DFT results

[HSE06] oxygen-vacancy–nitrogen complex near the interface of m-HfO2(001) grown on a-SiO2, m-HfO2 side of interface 1, defect-interface separation 2.5 Å (remark: one site in one model): net spin moment (charge state +1) = 0.00 μB, length of the N atom's shortest bond, to O (charge state +1) = 1.499 Å, intrinsic atomic orbital (IAO) charge of the N atom (charge state +1) = -0.58 e
[r2SCAN+rVV10] a free-standing (101) film of 6 cation layers cut from anatase (I41/amd) TiO2, 2×1 cell, bare, doped with 1 Si for Ti per 39 Å² cell, dopants in the second cation layer (remark: not checked against measurements): solution energy (taking up α-cristobalite and giving off rutile TiO2) = 0.821 eV per Si, change on doping in the vacuum-level step (face near the dopants minus far face) = 0.00 eV
[HSE06] Ga3AlP4 (P-43m), Ta interstitial, chemically ordered alloy: distance from the Ta atom to its nearest neighbour, Ga (charge +2) = 2.61 Å, distance from the Ta atom to its nearest neighbour, Ga (charge +1) = 2.56 Å, distance from the Ta atom to its nearest neighbour, Ga (charge 0) = 2.55 Å, distance from the Ta atom to its nearest neighbour, Ga (charge -1) = 2.53 Å
[HSE06] monoclinic ZrO2 (P21/c), Ca on Zr's site next to Ti on Zr's site, charge -1, spin 1/2, about C1 symmetry, nucleus: Zr with 7 O at 1.99 to 2.35 Å, 2.19 Å from the atom with the most spin (remark: this charge is never the stable one; the isotropic part is numerically unsure by about 3 MHz; the isotropic part lacks core polarization): principal ⁹¹Zr hyperfine value (smallest in size) = 11.9 MHz, principal ⁹¹Zr hyperfine value (middle in size) = 13.6 MHz, principal ⁹¹Zr hyperfine value (largest in size) = 14.0 MHz
[r2SCAN+rVV10] polar Pca2₁ ZrO2 with cation-site fractions of 3.12% Ba and 3.12% W, cell relaxed to zero stress, single Zr30BaWO64 SQS, lowest-energy polarization inversion path found with no imposed uniformity, 32 f.u.: volume per cation site (at the transition state) = 34.68 Å³, theoretical band gap (at the transition state) = 3.35 eV
[harmonic transition-state theory on r2SCAN+rVV10//rev-vdW-DF2] reaction Mo((CH3)3CN)2(N(CH3)2)2* → Mo((CH3)3CN)(N(CH3)2)2* + (CH3)3CN* on Mo(321) precovered with 1.8 (CH3)3CN per nm², supercell area of 1.67 nm² (remark: the same calculation in rev-vdW-DF2 missed its lab check on clean surfaces' barriers; may be too fast, as any rise to the separated fragments isn't counted): log10 of the reaction probability per collision from the gas (300 °C, if the layer doesn't block it) = 0.0
[r2SCAN ΔSCF on r2SCAN+rVV10 geometries] (-111)-oriented monoclinic HfO2 after surface hydroxylation (2.3 × 10¹⁴ terminal and 2.3 × 10¹⁴ bridging OH groups/cm²), surface O atom (bonded to Hf, and to Ta of the adsorbate; accepting an H bond from O; level with the adsorbate-free surface's top heavy atom) beside the adsorbed product of the step O-Ta(NtBu)(NEt2)2* + H2O → O-Ta(NtBu)(NEt2)(OH)* + HNEt2 (earlier: Ta(NtBu)(NEt2)3 binds at O-H and loses NEt2 as HNEt2), adsorption density 0.76 nm⁻² (remark: its lab check passed, but had no case like this; the product may have lower forms): core-level O 1s binding energy (from the vacuum level of the adsorbate-free surface, calibrated to one measured line) = 535.53 eV, core-level O 1s binding-energy shift (relative to the substrate's own line) = 0.33 eV, initial-state part of the O 1s shift (relative to the substrate's own line) = 0.38 eV, final-state (screening) part of the O 1s shift (relative to the substrate's own line) = -0.05 eV
[r2SCAN] added nitrogen atom in amorphous Al60Ti40, one supercell, lowest-energy site, Ti at 1.94, 1.98, 2.11, 2.12 and 2.14 Å (remark: a learned potential made the glass): rough partial volume of N = 3.5 Å³, change in the cell's magnetic moment on adding N = -1.92 μB, largest displacement of a host atom (one of Ti) = 0.31 Å